Within PET-MAD (a learned potential), a Σ11(113) Ir GB with H inserted interstitially at position 1 is found to have a segregation energy per defect of -0.33 eV, a grain-boundary energy γ_GB of 0.0249 J m⁻² and a volume expansion per unit boundary area of 0.250 Å.
a Σ27(115) grain boundary in Rh with H in hole 1 and F in hole 2 and F for its roomy atom was studied in PET-MAD (a learned potential), where its segregation energy per defect equals -1.65 eV, its grain-boundary energy γ_GB equals -2.96 J m⁻² and its volume expansion per unit boundary area equals 1.56 Å.
Within PET-MAD (a learned potential, grain ang: 16), a Σ13(134) grain boundary in Cu with C in hole 1 and C for its tight atom is found to have a segregation energy per defect of -1.09 eV, a grain-boundary energy γ_GB of -0.158 J m⁻² and a volume expansion per unit boundary area of 0.520 Å.
Within PET-MAD (a learned potential), the O-doped Ru (10-11) GB (2× cell, interstitial positions 2 and 3 occupied) is found to have a segregation energy per defect of -0.643 eV, a grain-boundary energy γ_GB of -0.382 J m⁻² and a volume expansion per unit boundary area of 0.647 Å.